HSE run on Ba4Zn6TlSiSn8 in I-42m finished: calculated bandgap energy = 0.00 eV
GGA-PBEsol run on LaAsO3 in R3m finished: VRH shear modulus G = 12.49 GPa, Young's modulus E in the Hill approximation = 34.70 GPa, elastic stiffness coefficient c11 = 124.7 GPa, elastic stiffness coefficient c12 = 93.82 GPa, elastic stiffness coefficient c13 = 42.71 GPa
r²SCAN run on tungsten chromium oxide (W3CrO12) in Cm, +1% biaxial strain in the (001) plane finished: E(ε) − E(0) = -0.350 meV/atom, average in-plane stress (tensile positive) = 1.506 GPa
MS2 run on lithium oxide (LiO) in Fm-3m finished: density of electronic states g(E) within roughly 0.2 eV on either side of the Fermi level = 1.288 states/eV per atom, average vF = 2.438 10⁵ m/s, ΔE (vs. P63/mmc phase) = 642.6 meV/atom